{"formula": "AuCl₂K", "sg": "I4/mcm, tetragonal", "xc": "DD-r²SCANH with spin-orbit coupling", "calculated band gap [eV]": 4.97}
{"formula": "CaMg₃S₄", "sg": "Pmn2₁, orthorhombic", "xc": "r²SCANh", "calculated band gap [eV]": 4.49}
{"formula": "Th2N2Te", "sg": "P-3m1", "xc": "DFT (PBE)", "calculated band gap [eV]": 0.69}
{"formula": "Br₂Cl₂CoLi₂", "sg": "Cmmm, orthorhombic", "xc": "hybrid DFT (HSE06)", "calculated band gap [eV]": 3.66}